First-principles data

## C2N4O4Se3 (#15)
r²SCAN+D3(BJ) results
electron effective mass: 2.09 m₀